DFT results

compound  symmetry  case  theory  remark  result
Pca2_1 ZrO2:(Gd,Ga) with 3.12% Gd and 3.12% Ga on the cation sublattice and 1.56% charge-compensating V_O on the O sublattice  -  zero stress, single Zr30GdGaO63 SQS, homogeneous polarization switching via the tetragonal phase  HSE06 on r²SCAN+rVV10 geometries  not checked against measurements  energy barrier for polarization reversal 21.7 meV per formula unit
the reaction MoO(OH)Br2* → MoOBr2* + OH* on Si-terminated hexagonal MoSi2(10-11)  -  -  harmonic transition-state theory on r²SCAN+rVV10//rev-vdW-DF2  the same calculation in rev-vdW-DF2 missed its lab check on barriers  log10 of the forward rate constant in s⁻¹ at 200 °C 7.2; log10 of the forward rate constant in s⁻¹ at 300 °C 8.2; log10 of the forward rate constant in s⁻¹ at 400 °C 8.9; log10(k_rev/s⁻¹) at 300 °C, per site at unit coverages 0.7
Nb  Im-3m  interstitial O, most stable site, O next to 6 Nb, O taken from H2O with release of H2  r2SCAN meta-GGA  this method missed its lab check on heats of solution  energy of solution ΔE_sol (ZPE not included) -1.85 eV; ZPE-corrected solution energy -2.07 eV
Li1 Mg2 Tl1  Fm-3m, cubic  relaxed using the r2SCAN functional  LAK  the lattice has imaginary phonons at 295 K in one or more functionals  areal ballistic conductance for transport normal to the (001) plane 0.346 ×10¹⁵ S/m²; areal ballistic conductance for transport normal to the (110) plane 0.349 ×10¹⁵ S/m²; areal ballistic conductance for transport normal to the (111) plane 0.347 ×10¹⁵ S/m²
F on O's site in amorphous InGaZnO4 of low density (5.53 g/cm³)  -  charge +1, as a fluoride ion, with F bonded to In at 2.12 Å, Ga at 2.17 Å, Zn at 2.19 Å  r2SCAN meta-GGA  a learned potential made the glass  highest harmonic vibrational frequency of the defect atoms (host fixed) 420 1/cm; Bader charge of that F -0.80 e
clean Ru(0001) surface  -  reaction [CH3O3S]* + HfCl4 → Cl* + [CH3O3S]HfCl3* at a full inhibitor layer of methanesulfonic acid (bound by MeSO3H → CH3SO3* + ½ H2; 5.7 per nm²), 1.57 nm² supercell, gas pressure 10 Pa  transition-state theory on optB88-vdW//r²SCAN+rVV10  not checked against measurements; from a constrained structure, not a true saddle; the top may be a constrained point on the way into the layer; with estimated vibrations  Arrhenius activation energy Ea with the adsorbed state as initial state, T = 250 °C 1.48 eV; log10 of the rate constant from the adsorbed state in s⁻¹ at 250 °C -1.6; lg(k_rev/s⁻¹), T = 250 °C 3.0; log10 of the forward turnover frequency in s⁻¹ at 250 °C, neglecting the reverse reaction -1.7
C at the Σ9 (114)[1-10] symmetric tilt grain boundary in fcc Cu  -  one solute atom per 1.08 nm²  r2SCAN meta-GGA  this method missed its lab check  ΔE_seg for the lowest-energy segregation site, bulk Cu interstitial reference (negative = attractive) -0.54 eV
4H-SiC  P63mc, hexagonal  substitutional B on the C site, polytype 4H, cubic (k) C lattice site, charge state q = -1  HSE06 hybrid DFT  -  separation between the boron atom and each of its 4 nearest silicon atoms 1.90 Å; k_stretch(B–Si) for the 4 nearest Si atoms 14.2 eV/Å²
silicon dangling bond with two Si neighbors and one O neighbor, near the interface of an Al2O3/SiO2 bilayer on Si(001)  -  bottom interface Si(001)/SiO2, no. 4, 0.5 Å on the Si side  r2SCAN meta-GGA  one site in one model; shallow levels aren't counted  stable defect charge at EF − EV = 0, with EV that of Si 1 e; stable defect charge at the n-type limit of the Si gap (EF = E_CBM) 0.00 e
clean Ge(100)-p(2×2) with buckled dimers  -  SiCl4 adsorbed, 1.28 nm² supercell, gas pressure 10 Pa  transition-state theory on r²SCAN+rVV10  -  log10 θeq of the intact molecule at 250 °C, neglecting reactions -8.2
gaseous Ir(MeCp)(CO)2  -  name: dicarbonyl(methylcyclopentadienyl)iridium  ωB97X-D3(BJ)  -  Hirshfeld charge on Ir 0.04 e; net charge on the methylcyclopentadienyl ligand from Hirshfeld population analysis 0.06 e; Hirshfeld partial charge on each coordinated CO -0.05 e
a-Si3N4 with 4.3 NH2/nm² and 4.3 NH/nm²  -  C atom (bonded to H and 2 C; one of 3 alike) of intact adsorbed pyridine, 0.86 nm⁻² coverage  PBEsol ΔSCF on r²SCAN+rVV10 geometries  not checked against measurements; one small patch, and a learned potential made the glass; the surface is metastable, as it has a lower form; less sure, as electrons probably drifted into a level that the hole pulls down  core-level C 1s binding-energy shift (relative to C bonded to H and 2 C in gaseous pyridine, 1.39 and 1.39 Å from its heavy neighbours) -1.06 eV
cubic diamond (C)  -  Mn substitutional  r²SCAN with HSE06 band edges  such peaks were too low in GaN; this method missed its lab check on levels  luminescence band maximum for radiative capture of a hole by the defect with charge -1 3.10 eV
Fe  Im-3m, cubic  cleavage fracture on a (110) plane decorated with Sn_Fe substitutional defects, tin sheet concentration 4.55/nm², equivalent to 1 in every 4 primitive planar cells, neutral supercell, split at an interlayer distance of 1.97 Å  r²SCAN+rVV10 on rescaled PBEsol geometries  not checked against measurements  relaxed cleavage energy (sum over both faces) 4.32 J/m²
P1 Ta1  I41md, tetragonal  freestanding (001) thin film (t = 0.57 nm), 4 atomic layers thick, inequivalent surfaces, Ta termination on top  PBEsol on rescaled r²SCAN geometries  functionals differ widely on its moments  g(EF), electronic density of states per atom at the Fermi level 0.982 states/(eV atom)
nitrogen substituting for oxygen in amorphous indium gallium oxide with In:Ga = 1:5  -  in place of an O atom that had three Ga nearest neighbors at 1.87, 1.91 and 1.92 Å  HISS  a learned potential made the glass; not checked against measurements, and a related check on crystals missed; a single hole may be bound too weakly; one site in one model  (+1/0) CTL below the CBM 1.46 eV; (0/-1) CTL below the CBM 0.88 eV; (+1/0) CTL above the VBM 2.76 eV; (0/-1) CTL above the VBM 3.34 eV